DFT results

a-In-Zn-O (cation ratio In:Zn = 1:3), Zn atom (bonded to 4 O at 1.94 to 2.03 Å), defect-free, quenched sample 3 / LAK on r²SCAN geometries (remark: such values missed their lab check; a learned potential made the glass) / quadrupole coupling C_Q of ⁶⁷Zn 35.2 MHz
amorphous oxide with a metal composition of In:Ga:Zn = 1:3:6, Zn atom (bonded to 4 O; 3.98 Å from the defect) at interstitial H (charge -1; as H on metal; nearest metals Ga at 1.6 Å, Zn at 1.9 Å, Ga at 2.5 Å, Zn at 3.2 Å and Zn at 3.5 Å) / HSE06 on r²SCAN geometries (remark: such values missed their lab check; a learned potential made the glass; usually not the lowest form at this charge; the sign means little, as η is near 1) / quadrupole coupling C_Q of ⁶⁷Zn 14.1 MHz
a-In-Zn-O (cation ratio In:Zn = 1:5), Zn atom (bonded to 5 O; 3.74 Å from the defect) at an O vacancy holding one H (charge +1; as H on metal; the missing O was bonded to 4 Zn; nearest metals Zn at 1.8 Å, Zn at 1.8 Å, Zn at 2.4 Å, Zn at 2.9 Å and Zn at 3.1 Å) / LAK on r²SCAN geometries (remark: such values missed their lab check; a learned potential made the glass) / quadrupole coupling C_Q of ⁶⁷Zn 16.0 MHz
amorphous InGaZnO4 generated with a cooling rate of 3 K/ps, Zn atom (bonded to 4 O; 2.12 Å from the defect) at an O vacancy (charge +2; the missing O was bonded to 1 Ga and 2 Zn; nearest metals Ga at 2.0 Å, Zn at 2.1 Å, Zn at 2.7 Å, Ga at 3.1 Å and Ga at 3.1 Å) / LAK on r²SCAN geometries (remark: such values missed their lab check; a learned potential made the glass; the structure isn't a minimum in HSE06; includes a lasting rearrangement of the glass; the sign means little, as η is near 1) / quadrupole coupling C_Q of ⁶⁷Zn 14.9 MHz
amorphous oxide with a metal composition of In:Ga:Zn = 3:1:2, Zn atom (bonded to 4 O at 1.89 to 2.08 Å), defect-free, quenched sample 2 / HSE06 on r²SCAN geometries (remark: such values missed their lab check; a learned potential made the glass) / quadrupole coupling C_Q of ⁶⁷Zn -24.3 MHz
amorphous oxide with a metal composition of In:Ga:Zn = 1:1:4, Zn atom (bonded to 3 O at 1.87 to 2.00 Å), defect-free, quenched sample 1 / HSE06 on r²SCAN geometries (remark: such values missed their lab check; a learned potential made the glass) / quadrupole coupling C_Q of ⁶⁷Zn 47.8 MHz
amorphous oxide with a metal composition of In:Ga:Zn = 5:1:6, Zn atom (bonded to 4 O; 3.61 Å from the defect) at an O vacancy (charge +2; the missing O was bonded to 2 In and 2 Zn; nearest metals In at 2.5 Å, Zn at 2.6 Å, Zn at 2.6 Å, Zn at 2.6 Å and In at 2.7 Å) / r²SCAN (remark: such values missed their lab check; a learned potential made the glass) / quadrupole coupling C_Q of ⁶⁷Zn -13.7 MHz / field-gradient asymmetry η 0.55
amorphous In-Ga-Zn oxide (In:Ga:Zn = 5:1:3), Zn atom (bonded to 4 O; 2.39 Å from the defect) at interstitial H (charge +1; as a hydroxyl; nearest metals Zn at 2.4 Å, In at 2.7 Å, Ga at 2.8 Å, In at 2.8 Å and Zn at 3.0 Å) / HSE06 on r²SCAN geometries (remark: such values missed their lab check; a learned potential made the glass) / quadrupole coupling C_Q of ⁶⁷Zn 19.2 MHz